Calculated properties

crystal  space group  case  functional  electron affinity χ [eV]
MnSe$_{5}$Zn$_{4}$ (11$\bar{2}$0) surface  R3m, No. 160  8.2 Å film  DFT (r2SCAN)  3.84